First-principles data

Task: estimate the DFT-HSE06 result for CrB-type YGe.
Answer: E_form -1.00 eV/atom

Q: What does RPA@PBEsol give for ScTiCo2 [P4/mmm] (remark: doubtful: it includes the strain energy of another functional's geometry)?
A: The E_form is -0.32 eV/atom.

Q: What does DFT-PBEsol give for PtCu2Al3 [P-3m1]?
A: The E_form is -0.49 eV/atom.

Task: estimate the rev-vdW-DF2 result for BaRh2Bi2 [I4/mmm] (remark: doubtful: it includes the strain energy of another functional's geometry).
Answer: E_form -0.39 eV/atom

Q: What does DFT-HSE06 give for CSe2 [P63/mmc] (remark: doubtful: it includes the strain energy of another functional's geometry)?
A: The E_form is 1.83 eV/atom.

Task: estimate the DFT-HSE06 result for Ta4Ir [I4/m].
Answer: E_form -0.38 eV/atom

Task: estimate the r²SCAN+rVV10 result for PbZn3S2Se2 [Pmm2] (remark: doubtful: it includes the strain energy of another functional's geometry).
Answer: E_form -0.73 eV/atom

Q: What does PET-OMat-S (machine-learned potential) give for Mg4CuPdGe2 [P-6m2]?
A: The E_form is -0.24 eV/atom.